Computed values

RbCdInI4Br2 [C2, #5] by WC (remark: doubtful: it includes the strain energy of another functional's geometry) => mixing energy relative to RbCdInBr6 and RbCdInI6 in the P312 structure -0.421 meV atom⁻¹